Calculated properties

rhombohedral Fe4Rh (#166)
functional: DFT (r2SCAN)
ρ × λ (worst axis): 13.0 ×10⁻¹⁶ Ω m²
transport spin polarisation: 60 %

monoclinic IrWSe4 (#8)
functional: r2SCAN+rVV10
hole effective mass along the b axis: 0.61 mₑ
hole mass 16° off the c-axis: 2.3 mₑ
m* of holes at 16° from the normal to (100): 5.2 mₑ

tetragonal Na4CP2O7·2H2O (#81)
functional: r2SCAN+rVV10
in-plane (ab) hole effective mass: 33 mₑ
effective mass of holes in the c direction: 5.9 mₑ

tetragonal TiVMoRh (#99)
functional: DFT (r2SCAN)
Ti 3d orbital occupancy per atom: 2.8
Ti 3d-band center vs. E_F (occupied states): -2.22 eV
V 3d orbital occupancy per atom: 3.8
V 3d-band center vs. E_F (occupied states): -2.11 eV
Mo 4d orbital occupancy per atom: 5.4
Mo 4d-band center vs. E_F (occupied states): -2.25 eV

tetragonal Ti2Co2PdAl5 (#127)
functional: DFT (r2SCAN)
Al 3p orbital occupancy per atom: 2.4
Al 3p-band center vs. E_F (occupied states): -3.77 eV

orthorhombic Y3AgAu (#63)
functional: DFT (r2SCAN)
average Y Bader charge: 1.27 e
average Ag Bader charge: -1.53 e
average Au Bader charge: -2.08 e

cubic Fr2NaAcBr6 (#225)
functional: r2SCAN+rVV10
energy above hull (E_hull): 33 meV atom⁻¹
ρ: 4.93 g/cm³
ΔH_f (incl. SOC): -2.094 eV/atom

orthorhombic Li2(OH)I (#62)
functional: DFT (r2SCAN)
C11: 21.4 GPa
C12: 5.3 GPa
C13: 15.9 GPa
C22: 44.9 GPa
C23: 8.6 GPa
C33: 29.4 GPa

tetragonal Mo2CuAl5 (#123)
functional: DFT (r2SCAN)
ε_2^inter(3 eV): 23
ε_2^inter(5 eV): 15

orthorhombic Ba2ZnMoN4 (#59)
functional: DFT (r2SCAN)
remark: elastically unstable
ρ: 5.88 g/cm³

orthorhombic La2CuSn4 (#38)
functional: DFT (r2SCAN)
remark: metallic, and in good metals electrons carry most of the heat
B/G ratio: 1.68
longitudinal sound velocity: 3.97 km/s
S-wave velocity V_S: 2.29 km/s
average acoustic velocity: 2.54 km/s
T_Debye: 252 K
minimum lattice contribution to the thermal conductivity: 0.53 W/mK

tetragonal Y3ScAg2 (#123)
functional: DFT (r2SCAN)
remark: With all its spins parallel, the crystal lies 25 meV per spin above this order in r2SCAN, which is far more than in the model. So its spins don't follow the model, and none of these values can be relied on
paramagnetic Curie–Weiss temperature: 601 K
magnon bandwidth: 361 meV

tetragonal Ba3Rh2O7 (#139)
functional: DFT (r2SCAN)
barium 5d density of states at the Fermi energy per eV per barium atom: 0.074
rhodium 4d density of states at the Fermi energy per eV per rhodium atom: 1.50
oxygen 2p density of states at the Fermi energy per eV per oxygen atom: 0.33

trigonal PbCrSbO6 (#163)
functional: r2SCAN+U
atomic volume: 11.8 A^3/atom

rhombohedral Mg4PdAg2Au (#166)
functional: DFT (r2SCAN)
shear modulus of elasticity: 35.2 GPa
Young's modulus: 92.7 GPa
Poisson's ratio: 0.32
ρ: 7.41 g/cm³
bulk modulus of elasticity: 83.9 GPa
elastic anisotropy index Aᵁ: 1.8

cubic CuMn4GaSe8 (#216)
functional: DFT (r2SCAN)
Cu 3d orbital occupancy per atom: 9.6
Cu 3d-band center vs. E_F (occupied states): -2.52 eV
Mn 3d orbital occupancy per atom: 5.3
Mn 3d-band center vs. E_F (occupied states): -3.56 eV
Ga 4s orbital occupancy per atom: 1.1
Ga 4s-band center vs. E_F (occupied states): -8.05 eV